DFT results

With HSE03+SOC, we obtain for Ba$_{2}$Ta$_{2}$O$_{7}$ in C2/m, monoclinic a calculated smallest direct gap of 5.825 eV.

Calculations on In$_{2}$Ga$_{5}$AlP$_{8}$ in P3m1, trigonal with PBEsol yield a bulk modulus of 79 GPa.

Calculations on ZrRuIrAl in F-43m, cubic with rev-vdW-DF2 yield an energy of formation of -0.9 eV/atom.

Calculations on Au$_{2}$CdSnTe$_{4}$ in I-42m, tetragonal with OFR2 yield a volume of 32 Å³/atom.